Calculated properties

Calculations on VPd₆Sb in P4/mmm with r2SCAN yield a plasma frequency of 3.01 eV, a rms Fermi velocity of 3.08 ×10⁵ m/s, a resistivity times mean free path of 18.4 ×10⁻¹⁶ Ω m², a lowest plasma frequency of 2.96 eV, a highest plasma frequency of 3.10 eV and a resistivity times mean free path along best axis of 18.1 ×10⁻¹⁶ Ω m².

With r2SCAN, we obtain for Na₅WO₄N in Cmc2₁ a distance to the next valence band of 0.00 eV.